Computed values

YLuNb2O8 (P-1), 2 + 2 superlattice; MACE-MPA-0+D3(BJ) (machine-learned potential); average volume per atom: 12.2 Å3/atom
NaCuMnTe2 (P3m1); SevenNet-0 (machine-learned potential); Voigt–Reuss–Hill shear modulus: 9.05 GPa; E_Hill: 24.32 GPa; c11: 51.58 GPa; c12: 25.76 GPa; c13: 16.14 GPa; c33: 29.33 GPa
AuCu₂PdSn₂ (I4mm), periodic 1/1 multilayer; r2SCAN+SOC (remark: doubtful: it includes the strain energy of another functional's geometry); formation energy per atom: -0.15 eV/atom
MgS₂Zn (P3m1), periodic 2/2 multilayer; HSE06; directional harmonic mean hole mass ⟨1/m_h*⟩⁻¹: 0.589 m0; Voigt–Reuss–Hill shear modulus: 25.77 GPa; E_Hill: 68.42 GPa; VRH Poisson's ratio: 0.328; longitudinal acoustic velocity (polycrystalline average): 5.794 km s⁻¹; transverse elastic wave velocity in the polycrystal: 2.933 km s⁻¹
CaIr₂O₆Sr (Amm2), periodic 1/1 multilayer; HSE06; formation energy per atom: -1.65 eV/atom
NiPtAl4 (P4/mmm), 1 + 1 superlattice; r²SCAN; compression modulus: 131 GPa
ZrMoMgC (P63mc); r²SCAN; computed E_g: 0.00 eV
AlInSe2 (Pmmm), 3 + 3 superlattice; GGA-PBEsol; average volume per atom: 22.9 Å3/atom